thermal ALD of CuAl2 on Al/Cu-terminated θ-CuAl2(101) from Cu(hfac)(vtms), then Al(N(CH3)2)3, then H2, doses: 10 Pa for 2 s then 100 Pa for 10 s then 100 Pa for 10 s, with 5 s purges, hfac: hexafluoroacetylacetonate, vtms: vinyltrimethylsilane, SiC5H12 | a mean-field microkinetic model on optB88-vdW//rev-vdW-DF2 (worse than guessing on published processes) (remark: this model missed its lab check; the precursor already loosens a ligand as it lands; the model has no sink for the precursor's carbon, so any that stays limits growth; saturation is unsure, as dense layers rebuild the surface; no growth of CuAl2, with solid AlF3 favoured; that may be false, as this functional puts deposition too far uphill) | net Al growth per cycle (100 °C) 0.00 atoms/nm² | net Cu growth per cycle (100 °C) 0.00 atoms/nm²
thermally driven ALD of Ni2Al3 on (10-11)-oriented, Al-terminated Ni2Al3 with [Ni(acac)2] pulsed first, AlCl3 second and H2 third, doses: 10 Pa for 2 s then 100 Pa for 10 s then 100 Pa for 10 s, with 5 s purges, acac: acetylacetonate | a mean-field microkinetic model on r2SCAN+rVV10//rev-vdW-DF2 (worse than guessing on published processes) (remark: this model missed its lab check; the precursor already loosens a ligand as it lands; the model has no sink for the precursor's carbon, so any that stays limits growth; saturation is unsure, as dense layers rebuild the surface; no growth of Ni2Al3, with solid C favoured; that may be false, as this functional puts deposition too far uphill) | net Al growth per cycle (200 °C) 0.00 atoms/nm² | net Ni growth per cycle (200 °C) 0.00 atoms/nm² | net Al growth per cycle (300 °C) 0.00 atoms/nm² | net Ni growth per cycle (300 °C) 0.00 atoms/nm²
thermal ALD of NiAl on Al-terminated NiAl(100) from Ni(iPr-dad)2, then AlCl3, then H2, doses: 10 Pa for 2 s then 100 Pa for 10 s then 100 Pa for 10 s, with 5 s purges, iPr-dad: 1,4-diisopropyl-1,4-diazabutadiene | a mean-field microkinetic model on rev-vdW-DF2 (worse than guessing on published processes) (remark: this model missed its lab check; the model has no sink for the precursor's carbon, so any that stays limits growth; no growth of NiAl, with solid C favoured; that may be false, as this functional puts deposition too far uphill) | net Al growth per cycle (100 °C) 0.00 atoms/nm² | net Ni growth per cycle (100 °C) 0.00 atoms/nm² | net Al growth per cycle (200 °C) 0.00 atoms/nm² | net Ni growth per cycle (200 °C) 0.00 atoms/nm² | net Al growth per cycle (400 °C) 0.00 atoms/nm² | net Ni growth per cycle (400 °C) 0.00 atoms/nm²
thermal ALD of ZrAl3 on Al-terminated D023-ZrAl3(110) from ZrF4, then AlCl3, then H2, doses: 10 Pa for 2 s then 100 Pa for 10 s then 100 Pa for 10 s, with 5 s purges | a mean-field microkinetic model on optB88-vdW//rev-vdW-DF2 (worse than guessing on published processes) (remark: this model missed its lab check; no growth of ZrAl3, with solid ZrCl2 favoured; that may be false, as this functional puts deposition too far uphill; not yet steady) | net Al growth per cycle (100 °C) -0.020 atoms/nm² | net Zr growth per cycle (100 °C) 0.00 atoms/nm²